Calculated properties

amorphous SiO2 with 4.1 OH per nm², RuO4 adsorbed on a full inhibitor layer of butyl(dimethylamino)dimethylsilane (bound by SiMe2(nBu)(NMe2) + H* → SiC6H15* + C2H7N; 2.1 per nm²), 1.45 nm² cell
functional: rev-vdW-DF2//r²SCAN+rVV10
remark: not checked against measurements; one patch of a glass that a learned potential made; the slab has a lower form
molecular E_ads, negative for exothermic adsorption: -0.49 eV